Calculated properties

tetragonal Co2GePt2Si [P4mm] / r2SCAN meta-GGA / quadrupole coupling size (Ge) 15.9 MHz / highest NQR line (Ge) 2.64 MHz / field gradient Vzz (Si) -2.34 ×10²¹ V/m² / field gradient's asymmetry (Si) 0.00